Computed values

NbW₃Se₇Te (No. 156), +3% [1-100] uniaxial strain / r2SCAN+D3(BJ) / V/N 21.8 A^3/atom